With WC, we obtain for tetragonal La5As4Bi (space group I4/mmm) an electronic DOS in a window of about ±0.2 eV centered on the Fermi energy of 0.092 states/eV per atom. Calculations on a sheet of MoReS4 (strained +4.5% along both in-plane axes) with DFT (PBEsol) yield an electronic DOS in a window of about ±0.2 eV centered on the Fermi energy of 0.470 states/eV per atom, a ΔE vs. the undeformed cell of 29.03 meV/atom and a mean normal membrane stress (tension positive) of 3.207 N/m. With TASK, we obtain for rhombohedral CuPbH6 (space group R-3m) an electronic DOS in a window of about ±0.2 eV centered on the Fermi energy of 0.147 states/eV per atom. With r2SCAN meta-GGA, we obtain for trigonal BaMgCu2P2 (space group P-3m1) ((10-10)-plane biaxial strain: +3%, cell clamped out of plane) an electronic DOS in a window of about ±0.2 eV centered on the Fermi energy of 0.090 states/eV per atom, a ΔE vs. the undeformed cell of 17.10 meV/atom and an average in-plane stress (σ_xx + σ_yy)/2 (tensile > 0) of 4.695 GPa. With r2SCAN meta-GGA, we obtain for orthorhombic SrCaMg2Ag4 (space group Pmm2) an electronic DOS in a window of about ±0.2 eV centered on the Fermi energy of 0.446 states/eV per atom. Calculations on rhombohedral Zr2AuIn3 (space group R-3m) with MS2 yield an electronic DOS in a window of about ±0.2 eV centered on the Fermi energy of 0.575 states/eV per atom. Calculations on tetragonal YRu2GeP (space group I4mm) with DFT (PBEsol) yield an electronic DOS in a window of about ±0.2 eV centered on the Fermi energy of 0.350 states/eV per atom. Calculations on rhombohedral CaYB2S6 (space group R-3) (pressure: 2 GPa) with r2SCAN meta-GGA yield an electronic DOS in a window of about ±0.2 eV centered on the Fermi energy of 0.694 states/eV per atom. Calculations on orthorhombic VCrB2 (space group Amm2) with TM yield an electronic DOS in a window of about ±0.2 eV centered on the Fermi energy of 0.547 states/eV per atom and an average v_F of 3.489 10⁵ m/s. Calculations on hexagonal NbMoIr6 (space group P-6m2) (uniaxial [1-100] strain of +2.4%) with WC (remark: doubtful: the average over energy may be far from the value at the Fermi level itself, and can even change the other way) yield an electronic DOS in a window of about ±0.2 eV centered on the Fermi energy of 0.499 states/eV per atom. With rev-vdW-DF2, we obtain for monoclinic MnRuBr6 (space group C2/m) an electronic DOS in a window of about ±0.2 eV centered on the Fermi energy of 0.753 states/eV per atom, a DOS spin polarization near E_F of -16.31 % and a maximum spin magnetic moment on a single atom of 3.886 μ_B. Calculations on rhombohedral Au6Si (space group R-3) with DFT (PBEsol) yield an electronic DOS in a window of about ±0.2 eV centered on the Fermi energy of 0.284 states/eV per atom. Calculations on orthorhombic Ba2ZnPBi (space group Cmc2_1) (in the Ba2ZnAsBi lattice) with WC yield an electronic DOS in a window of about ±0.2 eV centered on the Fermi energy of 0.241 states/eV per atom. Calculations on Ti2Nb2MoNi (space group P4mm) (-3% biaxial strain in the (110) plane) with HISS yield an electronic DOS in a window of about ±0.2 eV centered on the Fermi energy of 0.728 states/eV per atom. Calculations on tetragonal BeAg2PbS4 (space group I-42m) with r2SCAN meta-GGA yield an electronic DOS in a window of about ±0.2 eV centered on the Fermi energy of 0.237 states/eV per atom, a Voigt–Reuss–Hill shear modulus of 18.52 GPa, a Young's modulus (Voigt–Reuss–Hill average) of 50.59 GPa, an elastic stiffness constant C11 of 73.70 GPa, an elastic stiffness constant C12 of 54.55 GPa and an elastic stiffness constant C13 of 55.99 GPa. With MGGAC, we obtain for Hf2CSe MAX phase ((0001)-plane biaxial strain: +2.4%, cell clamped out of plane) an electronic DOS in a window of about ±0.2 eV centered on the Fermi energy of 0.176 states/eV per atom. Calculations on tetragonal NbVPt6 (space group P4/mmm) with r2SCAN+SOC yield an electronic DOS in a window of about ±0.2 eV centered on the Fermi energy of 0.578 states/eV per atom, a maximum spin magnetic moment on a single atom of 1.965 μ_B and a magnitude of the largest atomic orbital magnetic moment of 0.041 μ_B. With r2SCAN meta-GGA, we obtain for orthorhombic NpPt (space group Cmcm) an electronic DOS in a window of about ±0.2 eV centered on the Fermi energy of 0.933 states/eV per atom, an average v_F of 3.764 10⁵ m/s, a DOS spin polarization near E_F of 36.92 % and a maximum spin magnetic moment on a single atom of 3.670 μ_B. With WC, we obtain for tetragonal Ag2TcFCl5 (space group I4mm) an electronic DOS in a window of about ±0.2 eV centered on the Fermi energy of 0.923 states/eV per atom. With WC, we obtain for tetragonal TaCrIr6 (space group P4/mmm) an electronic DOS in a window of about ±0.2 eV centered on the Fermi energy of 0.676 states/eV per atom, a DOS spin polarization near E_F of 38.43 % and a maximum spin magnetic moment on a single atom of 1.649 μ_B. Calculations on hexagonal MnAl2Sn (space group P6_3/mmc) with DFT (PBEsol) yield an electronic DOS in a window of about ±0.2 eV centered on the Fermi energy of 0.680 states/eV per atom. Calculations on GeSiC (space group P-3m1) (-3.6% biaxial strain in the (0001) plane, other dimensions held) with GFN1-xTB (tight binding) yield an electronic DOS in a window of about ±0.2 eV centered on the Fermi energy of 0.254 states/eV per atom, a ΔE vs. the undeformed cell of 42.84 meV/atom and an average in-plane stress (σ_xx + σ_yy)/2 (tensile > 0) of -9.636 GPa. Calculations on trigonal Sn4Pb (space group P-3m1) with DFT (PBEsol) yield an electronic DOS in a window of about ±0.2 eV centered on the Fermi energy of 0.523 states/eV per atom. Calculations on tetragonal Ta4Nb5 (space group I4/mmm) with LDA (VWN) yield an electronic DOS in a window of about ±0.2 eV centered on the Fermi energy of 1.419 states/eV per atom.